[r2SCAN+rVV10, for the best-conducting or the mean polarisation] trigonal Pt2ScTe4I (P3m1, no. 156): interband onset energy (interband ε₂ = 1, best-conducting or average polarisation) = 0.43 eV
[r2SCAN+rVV10, for the best-conducting or the mean polarisation] rhombohedral RbSn2Sb2 (R-3m, no. 166): interband onset energy (interband ε₂ = 1, best-conducting or average polarisation) = 0.41 eV, energy of the lowest-lying plasmon mode for the most conducting or the mean polarization = 11.50 eV
[r2SCAN, for the best-conducting or the mean polarisation] tetragonal Sr3Cu2O4Br2 (I4/mmm, no. 139): interband onset energy (interband ε₂ = 1, best-conducting or average polarisation) = 1.60 eV, energy of the lowest-lying plasmon mode for the most conducting or the mean polarization = 1.60 eV
[r2SCAN, for the best-conducting or the mean polarisation] SrAlGe (P-6m2): interband onset energy (interband ε₂ = 1, best-conducting or average polarisation) = 0.80 eV, energy of the lowest-lying plasmon mode for the most conducting or the mean polarization = 12.57 eV